Crystal & Symmetry & System & Theory & Remark & Result \\
\hline
Hf2RhAu & C2/m, no. 12 & - & r²SCAN & - & field gradient Vzz (Au) 32.1 ×10²¹ V/m²; field gradient's asymmetry (Au) 0.38; quadrupole coupling size (Au) 425 MHz; highest NQR line (Au) 218 MHz \\
orthorhombic PdSe2(001)/rhombohedral GeTe(11-20) heterojunction & - & - & r2SCAN+rVV10 with HSE06 band edges & this method missed its lab check & valence offset (film less substrate) -0.28 eV; conduction offset (film less substrate) -0.28 eV \\
WRu2Ir & Ama2 & 193Ir Mössbauer spectrum & r²SCAN & - & quadrupole splitting (Ir) -1.36 mm/s; field gradient Vzz (Ir) -8.69 ×10²¹ V/m²; field gradient's asymmetry (Ir) 0.33 \\
Sr2CaAuN & P4/mmm, no. 123 & - & r2SCAN+rVV10 & - & field gradient Vzz (Au) 7.59 ×10²¹ V/m²; field gradient's asymmetry (Au) 0.00; quadrupole coupling size (Au) 100 MHz; highest NQR line (Au) 50.2 MHz \\
InIrSe3 & C2/m & - & r2SCAN+rVV10 & - & field gradient Vzz (Ir) -11.9 ×10²¹ V/m²; field gradient's asymmetry (Ir) 0.67; quadrupole coupling size (Ir) 235 MHz; highest NQR line (Ir) 126 MHz \\
Ru3Ir & P63/mmc, no. 194 & - & r²SCAN & - & field gradient's asymmetry (Ru) 0.56; field gradient Vzz (Ir) -1.97 ×10²¹ V/m²; field gradient's asymmetry (Ir) 0.00 \\
IrAuSb4 & P21/c, no. 14 & 197Au nuclear gamma resonance (NGR) spectrum & r²SCAN & - & quadrupole splitting (Au) -0.46 mm/s; field gradient Vzz (Au) -4.05 ×10²¹ V/m²; field gradient's asymmetry (Au) 0.68 \\
TiMo4Cr & C2/m & - & r2SCAN + SOC & - & magnetic anisotropy constant 0.026 MJ/m³; magnetic anisotropy energy 0.015 meV per magnetic atom \\
InSbS3 & Pnma & - & r2SCAN + SOC & - & undoped Seebeck coefficient (c, 900 K) -157 μV/K \\
Ba3SiO5 (tribarium silicate) & I4/mcm, no. 140 & native Ba interstitial (Ba(i)), in the growth that favours it most & r2SCAN with HSE06 band edges & further charges may be stable & formation energy with Fermi level at valence band top (charge +2) -1.61 eV; formation energy with Fermi level at valence band top (charge +1) 2.49 eV; formation energy with Fermi level at valence band top (charge 0) 6.51 eV \\
monoclinic dibarium magnesium disilicate & - & Ba-on-Mg antisite (Ba(Mg)), in the growth that favours it most & r2SCAN with HSE06 band edges & - & formation energy with Fermi level in mid gap 1.99 eV \\
monoclinic perovskite bismuth scandium oxide & - & p-type conduction & r2SCAN + SOC & - & highest power factor over relaxation time (300 K) 15 ×10¹⁰ W/(m K² s); highest power factor over relaxation time (600 K) 25 ×10¹⁰ W/(m K² s); highest power factor over relaxation time (900 K) 28 ×10¹⁰ W/(m K² s) \\
Ba3Si4 & P42/mnm, no. 136 & free carriers (electrons) & HSE06 + SOC & - & highest power factor over relaxation time (with a coefficient of at least 100 microvolt per K, 600 K) 25 ×10¹⁰ W/(m K² s) \\
CrNi3Pd4 & C2/m & - & r²SCAN & - & states at the Fermi level per eV per atom of its element (Cr 3d) 1.15; states at the Fermi level per eV per atom of its element (Ni 3d) 1.29; states at the Fermi level per eV per atom of its element (Pd 4d) 0.61 \\
HfNiAuAl & P-3m1, no. 164 & - & r²SCAN & - & field gradient Vzz (Au) -4.47 ×10²¹ V/m²; field gradient's asymmetry (Au) 0.00; quadrupole coupling size (Au) 59.1 MHz; highest NQR line (Au) 29.6 MHz \\
amorphous Ge47Te31Si13Sb9 & - & - & r2SCAN with HSE06's shift & a learned potential made the glass; this method failed a lab check: Tauc gap, between like materials & calculated Tauc gap 0.501 eV \\
LaIrAl & Pnma, no. 62 & 193Ir nuclear gamma resonance (NGR) spectrum & r²SCAN & - & quadrupole splitting (Ir) 3.06 mm/s; field gradient Vzz (Ir) 19.8 ×10²¹ V/m²; field gradient's asymmetry (Ir) 0.06 \\
zinc blende aluminum monophosphide & - & - & r²SCAN & - & largest Pockels coefficient 0.92 pm/V; largest n3r 18.4 pm/V; largest n3r over the permittivity along the field 1.94 pm/V \\
Ce2PdIn8 & P4/mmm, no. 123 & - & r²SCAN & - & mean Bader basin volume (Ce) 22.4 Å³; mean Bader basin volume (Pd) 21.7 Å³; mean Bader basin volume (In) 25.7 Å³ \\
Mn5Ir & C2/m & 193Ir Mössbauer spectrum & r²SCAN & - & quadrupole splitting (Ir) -0.15 mm/s; field gradient Vzz (Ir) -0.92 ×10²¹ V/m²; field gradient's asymmetry (Ir) 0.61 \\
MnAlGe & Amm2 & - & r2SCAN + SOC & - & orbital moments (spins along c, Mn) 0.020 μB; orbital moments (spins along a, Mn) 0.020 μB \\
Sr3MgGa3 & Cmcm, no. 63 & - & r²SCAN & - & field gradient Vzz (Mg) 1.83 ×10²¹ V/m²; field gradient's asymmetry (Mg) 0.03; quadrupole coupling size (Mg) 8.78 MHz; highest NQR line (Mg) 2.63 MHz \\
La5S8 & I-4, no. 82 & - & HSE & - & sizes of the largest moments within atomic spheres (S) 0.36 μB \\
TlAgTe & Pnma, no. 62 & Ag-on-Tl antisite (Ag(Tl)) & HSE & - & transition level above valence band (0/-2) 0.99 eV; transition level below conduction band (0/-2) 0.10 eV \\
Ti6O11(OH)2 & C2/m & - & r²SCAN & - & rms displacement at 298 K (H, a) 0.109 Å; rms displacement at 298 K (H, b) 0.208 Å; rms displacement at 298 K (H, c) 0.165 Å \\
InTeSe3 & P21/m, no. 11 & free carriers (electrons) & HSE06 + SOC & - & Seebeck coefficient at 600 K (doping 1e+20 per cm³) 3 μV/K \\
Mg2ZnS3 & Cc, no. 9 & - & r²SCAN & - & rms displacement along one axis at 298 K (Mg) 0.109 Å; rms displacement along one axis at 298 K (Zn) 0.108 Å; rms displacement along one axis at 298 K (S) 0.100 Å \\
NbNiRhIr & Pmmm & - & r²SCAN & - & field gradient's asymmetry (Ni) 0.62 \\
MnPa4O10 & I4/m, no. 87 & - & HSE & - & calculated band gap 0.3 eV \\
Nb2RhAu2 & Immm & - & r²SCAN & - & field gradient Vzz (Au) -7.68 ×10²¹ V/m²; field gradient's asymmetry (Au) 0.51; quadrupole coupling size (Au) 102 MHz; highest NQR line (Au) 52.9 MHz \\
CuCrHfS4 & Imma & - & r2SCAN + SOC & - & magnetic anisotropy constant 0.042 MJ/m³; magnetic anisotropy energy 0.034 meV per magnetic atom \\
Sr4S3 & R-3m, no. 166 & - & r2SCAN+rVV10 & - & net moment 0.0 μB per atom \\